r²SCAN ΔSCF on r²SCAN+rVV10 geometries predicts that a surface Al atom (bonded to 3 O, and to O of the adsorbate; 0.3 Å above the adsorbate-free surface's top heavy atom) beside reacted hexafluoroacetylacetone (enol) (split into C5HF6O2 (on Al) and H (on O)) on clean α-Al₂O₃(0001) slab (adsorbate coverage of 0.73 per nm²) (remark: its lab check passed, but had no case like this; its calibration, in a metal, may not carry over; other products may be lower) has a core-level Al 2p3/2 binding energy (from the vacuum level of the adsorbate-free surface, calibrated to one measured line) of 78.92 eV.